Q: What does optB88-vdW//rev-vdW-DF2 give for the reaction Ru(C2H5)Cp(CO)2* + O* → Ru(CH3CH)Cp(CO)2* + OH* on Ru(10-15) precovered with 5.9 O per nm² (1.69 nm² surface supercell) (remark: the same calculation in rev-vdW-DF2 missed its lab check on clean surfaces' barriers; the layer rearranges into a higher form than its reference, and a lower one may exist; the search may have missed a lower arrangement of the layer; the clean surface's cell may differ in width; it binds differently on the clean surface)?
A: The transition-state destabilization relative to the clean surface, both energies referenced to the gas (positive = less stable) is 0.57 eV.

Task: estimate the r2SCAN with semicore states result for an O atom (bonded to 3 In at 2.05 to 2.22 Å) in amorphous In-Ga oxide (In:Ga = 3:1) (defect-free, quenched sample 8) (remark: such values missed their lab check; a learned potential made the glass).
Answer: electric quadrupole coupling constant C_Q of the O-17 nucleus 4.96 MHz

Task: estimate the r2SCAN+rVV10//rev-vdW-DF2 result for solid C3H9BF3P (SMILES C[P+](C)(C)[B-](F)(F)F) (molecular crystal in the P21/m structure, primitive cell of 2 formula units) (remark: the same calculation in rev-vdW-DF2 missed its lab check on differences between like compounds).
Answer: electronic sublimation energy (no vibrational corrections) 107.4 kJ/mol and heat of sublimation at 298 K 100.7 kJ/mol

Task: estimate the DFT-HSE06 result for indium interstitial near the heterointerface of an amorphous Al$_{2}$O$_{3}$ film on amorphous InGa$_{3}$Zn$_{2}$O$_{8}$ (2.8 Å into the amorphous InGa3Zn2O8 from interface 1, bonded to 6 O at charge +3, bonded to 1 Ga + 3 O at charge +1) (remark: one site in one model; a metastable level; the glass itself may hold the carrier; this method missed its lab check; includes rebonding).
Answer: Franck–Condon (vertical) transition level from charge +1 to +2, above E$_{v}$ of a-InGa$_{3}$Zn$_{2}$O$_{8}$ 1.26 eV, E$_{relax}$ after vertical transition (+1 → +2) 1.27 eV and ΔQ (+2/+1) 12.7 amu^½ Å

Q: What does DFT-PBEsol give for the band of the antisymmetric N-C stretch of CH3 bonded to N (mixed with the rock of CH3 bonded to N; the higher in wavenumber of 2 such; 2 modes per cell) at the reacting site after the step O-Mo(NMe2)3* → O-MoH(NMe2)2* + MeN=CH2 (earlier: Mo(NMe2)4 binds at O-H and loses NMe2 as HNMe2) on OH-terminated α-cristobalite SiO$_{2}$(101) with 4.9 single Si-OH groups per nm² (1.6 nm² supercell) (remark: such values missed their lab check in r2SCAN+rVV10; the product may have lower forms)?
A: The intensity-weighted centroid of the harmonic frequencies is 1170 cm⁻¹.

Task: estimate the PBEsol on HSE06 geometries result for Nb on Hf's site next to Sn on Hf's site in monoclinic HfO2 (P21/c) (charge 0, spin 1/2, about C1 symmetry, nucleus: Hf with 7 O at 2.05 to 2.25 Å, 3.4 Å from the atom with the most spin) (remark: hardly checked against measurements for such a metal; the isotropic part lacks core polarization).
Answer: isotropic component of the ¹⁷⁷Hf hyperfine tensor 9.34 MHz and axial part (A∥ − A$_{iso}$)/2 of the ¹⁷⁷Hf hyperfine tensor 0.63 MHz

Task: estimate the optB86b-vdW result for an antiparallel bilayer of MgBr2 on GaSe in AbbA BaC stacking (sites lettered from the bottom, anions in capitals, strained to a common lattice) (remark: not checked against measurements).
Answer: absolute VBM position (referenced to the vacuum above) -5.817 eV and CBM energy referenced to the top-surface vacuum level -3.974 eV

Q: What does DFT-r2SCAN give for an O atom (bonded to 1 In, 1 Ga and 1 Zn; 2.01 Å from the defect) at an O vacancy (charge +2; the missing O was bonded to 3 In; nearest metals In at 2.2 Å, In at 2.4 Å, In at 2.7 Å, Ga at 2.8 Å and Zn at 3.3 Å) in non-crystalline In–Ga–Zn oxide with [In]:[Ga]:[Zn] = 2:3:1 (remark: not checked against measurements; a learned potential made the glass; without the cell's charged background, about 0.2 eV higher per unit of positive charge; with the core hole its sign may differ)?
A: The O 1s BE shift (initial state only) vs. mean O BE of the defect-free film is -0.48 eV and the initial-state O 1s core-level binding energy shift relative to the same atom in the defect-free structure is 0.18 eV.

Task: estimate the DFT-r2SCAN result for the $\mathrm{C_{i}}$–$\mathrm{H_{i}}$ complex in C (Fd-3m, No. 227) (total magnetic moment 1 μB for q = 0 and 0 μB for q = -1) (remark: such energies were too low in their lab check).
Answer: vertical emission energy for radiative electron capture at charge state 0 0.60 eV, E$_{abs}$ for electron photoemission to the conduction band from q = -1 (vertical) 0.72 eV, classical (Franck-Condon) emission energy for radiative hole capture at charge -1 3.64 eV and vertical optical ionization energy, hole to the valence band, initial charge state 0 3.76 eV

Q: What does DFT-r2SCAN give for F (interstitial) at the commensurate heterointerface of NiAl(110) with the N-terminated (000-1) surface of wurtzite AlN (most stable interstitial site, one solute atom per 0.93 nm², matched at 8:11 surface cells, rotated by 12.4°, AlN strained by 3.7% and -2.7%) (remark: not checked against measurements; an idealized interface, with no sites tried inside the AlN)?
A: The ΔE$_{seg}$ (bulk interstitial reference in NiAl, negative = segregation favored) is -3.78 eV.

Q: What does B3LYP-D4/C-PCM give for the second intermediate in the aqueous cleavage of the W-O bond of WO2(OH)-OWO2OH (a cluster model of WO3) by HBr (3 further explicit waters, etchant at 1 mol/L, its parts already together, a path on which the metal first binds the new group; at this point: with the bond whole and a new group other than water on the metal)?
A: The internuclear distance of the scissile W–O bond to the leaving group is 2.275 Å, the d(W–Br) of the new bond is 2.598 Å and the entering group–reaction centre–leaving group bond angle is 81 degrees.

Task: estimate the rev-vdW-DF2 result for the reaction AlH2(Cp)* → AlH2* + (Cp)* on Al-terminated NiAl(100) (remark: this method missed its lab check; an adsorbate's ring lies on the surface, and has nearly left its metal; the barrier may be far too high, as the top wasn't joined to the reactant; no saddle, as the path falls straight to the products).
Answer: energy barrier of the proposed pathway from the adsorbed reactant 0.46 eV

Q: What does r2SCAN + T-matrix and Boltzmann transport give for $\mathrm{K_{Si}}$ in β-Si$_{3}$N$_{4}$ (q = -3, K relaxed off-site to a vacancy–interstitial-like geometry, no electron–phonon scattering, isotropic average) (remark: this method missed its lab check on dopants that give free carriers; the defect's scattering is probably a little low; rough, as it's largely extrapolated to long waves; this method makes the pure crystal's conductivity far too high; rough, as a distortion around the defect is nearly unstable)?
A: The lattice thermal conductivity at 300 K for a defect concentration of 1 × 10²¹ cm⁻³ is 28.4 W/m·K.

Task: estimate the DFT-HSE06 result for $\mathrm{Rh_{Hf}}$ in HfZrO$_{4}$ (Pc, No. 7) (polar orthorhombic phase, Hf and Zr in alternate (001) planes, charge 0, spin 1/2, about C1 symmetry, nucleus: Hf with 7 O at 2.02 to 2.35 Å, 3.44 Å from the atom with the most spin) (remark: hardly checked against measurements for such a metal; the isotropic part lacks core polarization).
Answer: ¹⁷⁷Hf A-tensor eigenvalue of smallest magnitude 1.83 MHz, intermediate-magnitude principal value of the ¹⁷⁷Hf hyperfine tensor 2.10 MHz and ¹⁷⁷Hf HFC principal value A$_{ii}$ (greatest in magnitude) 3.52 MHz

Q: What does DD-PBE0 on HSE06 geometries give for Ga on Al's site next to Ge on Al's site in wurtzite AlN (P63mc) (charge 0, spin 1/2, about Cs symmetry, nucleus: Al with 4 N at 1.86 to 1.89 Å, 3.19 Å from the atom with the most spin) (remark: this charge is never the stable one)?
A: The ²⁷Al C$_{Q}$ is 1.82 MHz and the site spin magnetisation (Voronoi-cell integration) is 0.015 electrons.

Task: estimate the r2SCAN with HSE06 band edges result for $\mathrm{Er_{Be}}$ in wurtzite BeO (P6$_{3}$mc, No. 186) (remark: a charge may not be stable; the host's gap may be too narrow; this method missed its lab check; 4f levels left out).
Answer: (2−/−) defect level above the top of the valence band 8.77 eV and (2−/−) defect level below the bottom of the conduction band 0.80 eV

Q: What does harmonic transition-state theory on RPBE//rev-vdW-DF2 give for the elementary step Si$_{3}$H$_{8}$* → SiH$_{3}$SiH$_{2}$SiH$_{2}$* + H* on the Si termination of Mo$_{3}$Si(110) at 14.8 nm⁻² F precoverage (1.35 nm² surface supercell) (remark: the layer has a lower arrangement that the search missed; the surface itself rearranges; counts from the reactant's rearranged layer; the top may be too high, as its layer is in a higher form than the reactant's; may include a further rebuilding of the surface; any barrier to entering the layer is left out)?
A: The base-10 logarithm of the reaction probability per incident gas molecule at 300 °C, if not blocked by the layer is -19.6.

Q: What does LDA on r2SCAN+rVV10 geometries give for a substrate-free HfO$_{2}$ film with a thickness of 6 cation layers, cut parallel to the (001) plane of the polar Pca21 crystal (c as the polar axis, (1×2) cell, adsorbates: 2 OH⁻ (positive face) and 2 H⁺ (negative face), defects per 52 Å² cell: 2 Sm_Hf and 1 V_O, dopant site: outermost cation layer at the negative polar face) (remark: not checked against measurements; sensitive to the arrangement of H)?
A: The E$_{vac}$ offset change vs. undoped film (P+ face minus P− face) is -0.78 eV.

Task: estimate the TASK result for C on O's site with added H near the interface of amorphous Al2O3 on β-Ga2O3(-201) (0.8 Å from interface 1 on the β-Ga$_{2}$O$_{3}$ side) (remark: one site in one model; a metastable level in HSE06; the passivant doesn't stay bonded at the defect; includes a wider rearrangement of the stack; the same calculation in HSE06 missed its lab check).
Answer: ε(+4/+3) above the β-Ga$_{2}$O$_{3}$ valence band maximum 1.40 eV and ε(+3/+2) above the β-Ga$_{2}$O$_{3}$ valence band maximum 2.96 eV

Task: estimate the harmonic transition-state theory on optB88-vdW//rev-vdW-DF2 result for the reaction SiBrI2* → SiI2* + Br* on Si-terminated C49-TiSi2(021) (axes a < c < b) (remark: the same calculation in rev-vdW-DF2 missed its lab check on barriers; the surface itself rearranges; an adsorbate has partly split).
Answer: log10 of the forward rate constant in s⁻¹ at 200 °C 9.2, log10 of the forward rate constant in s⁻¹ at 300 °C 9.9 and log10 of the forward rate constant in s⁻¹ at 400 °C 10.4

Q: What does HSE06 ΔSCF on r2SCAN geometries give for Hf on La's site next to Si on La's site in hexagonal La2O3 (P-3m1) (charge +2, atom: Hf with 6 O at 2.08 to 2.18 Å, part of the defect) (remark: such values missed their lab check, which had only other elements; the frozen core may make Hf's shifts 10 to 20% too large)?
A: The Hf 4f core-level shift with respect to Hf_La in the +1 charge state is 0.15 eV.

Task: estimate the ωB97X-D3(BJ) result for gaseous W(CH3S)Br4.
Answer: permanent dipole moment 2.55 D

Q: What does DFT-r2SCAN give for a vanadium-on-Ti substitution in anatase TiO$_{2}$ (I4$_{1}$/amd, No. 141) (total magnetic moment 1 μB for q = +2 and 0 μB for q = +1) (remark: the same atoms are lower as another defect; one charge would lose its carrier to a band; the host itself traps this carrier about as well; this method missed its lab check)?
A: The (+/2+) defect level above the top of the valence band is 0.00 eV and the (+/2+) defect level below the bottom of the conduction band is 2.53 eV.

Task: estimate the r2SCAN+rVV10 with HSE06 band edges result for $\mathrm{Ru_{i}}$ in Mg$_{3}$CdTe$_{4}$ (P-43m, No. 215) (alloy with an ordered atomic arrangement) (remark: a lower state may be missing; such peaks were too low in GaN).
Answer: emission maximum assuming radiative hole capture by a center of charge 0 1.05 eV